Simulation summary

MnAg2SbSe4 in Pmn21, neutral missing Sb atom (V_Sb), supercell of 32 atoms by r²SCAN+rVV10 -> electronic density of states near the Fermi level (within about 0.4 eV) 0.382 states/eV per atom, spin polarization near the Fermi level 53.00 %, net spin magnetization integrated over the cell 15.49 Bohr magnetons, highest spin magnetic moment among all atomic sites 4.197 Bohr magnetons
PuPt2Si2 in Cmme, Sb substituting for Si (4-fold site), 1 in 12 by r²SCAN (remark: not the ground state) -> electronic density of states near the Fermi level (within about 0.4 eV) 0.789 states/eV per atom, spin polarization near the Fermi level 46.97 %, net spin magnetization integrated over the cell 31.96 Bohr magnetons